DFT results

With r²SCAN, we obtain for PtCu4Si in C2/m (remark: metallic, and in good metals electrons carry most of the heat) a bulk modulus divided by modulus of rigidity of 4.14, a longitudinal sound velocity vL of 4.75 km/s, a shear-wave speed cs of 2.03 km/s, an average acoustic velocity of 2.30 km/s, a Debye temperature (ΘD) of 296 K and an amorphous limit of the lattice thermal conductivity of 0.92 W/(m K). Calculations on triclinic C10H5F4MnO2 in P-1 with r²SCAN+rVV10 yield a 2p-projected electron count per O site in the occupied bands of 4.4, a mean energy of the filled oxygen 2p states measured from the valence band edge of -6.16 eV, a 2p-projected electron count per F site in the occupied bands of 5.2 and a mean energy of the filled fluorine 2p states measured from the valence band edge of -6.48 eV. With r²SCAN, we obtain for trigonal GaAu6Y2 in P-3m1 a closest Au–Ga contact distance of 2.57 Å and a closest Y–Au contact distance of 3.06 Å. With r²SCAN, we obtain for tetragonal Sn2ZnPt9 in P4/mmm a B0 of 226 GPa. With r²SCAN + SOC, we obtain for tetragonal Ti2CaSrN4 in P4mm a magnitude of the valence-band spin splitting of 0.00 meV and a conduction-band spin splitting Δc of 0.00 meV. Calculations on C14H16N2O in P-1 with r²SCAN+rVV10 yield an oxygen electric field gradient (Vzz) of -13.2 ×10²¹ V/m², an EFG asymmetry parameter η at the O site of 0.48, an absolute value of the nuclear quadrupole coupling constant of oxygen of 8.16 MHz and a highest NQR transition frequency for O of 2.35 MHz. With r²SCAN, we obtain for cubic IrFe in Pm-3m a PDOS(EF) of iron 3d orbitals per eV per atom of Fe of 0.25 and a PDOS(EF) of iridium 5d orbitals per eV per atom of Ir of 0.21. With r²SCAN+U, we obtain for monoclinic CrPO4F in C2/c a theoretical bandgap of 0.08 eV. Calculations on monoclinic MnLiP2O7 in C2 with r²SCAN+U yield a ΔHf of -2.44 eV per atom. Calculations on orthorhombic Sn4NaKCs2 in Cmcm with r²SCAN yield a 5p-projected electron count per Cs site in the occupied bands of 6.0, a mean energy of the filled cesium 5p states measured from the valence band edge of -9.92 eV, a 3p-projected electron count per K site in the occupied bands of 6.0, a mean energy of the filled potassium 3p states measured from the valence band edge of -15.55 eV, a 5s-projected electron count per Sn site in the occupied bands of 1.6 and a mean energy of the filled tin 5s states measured from the valence band edge of -6.18 eV. With r²SCAN, we obtain for rhombohedral PtTlF6 in R-3 a distance to the convex hull of 9 meV atom⁻¹, an energy of cohesion of 3.34 eV per atom, a crystal density of 6.65 g/cm³ and an E_form (SOC) of -1.707 eV per atom. Calculations on trigonal AlInCaF6 in P312 with HSE06 yield a theoretical direct band gap of 5.26 eV and a bandgap calculated with spin–orbit coupling (SOC) of 5.08 eV.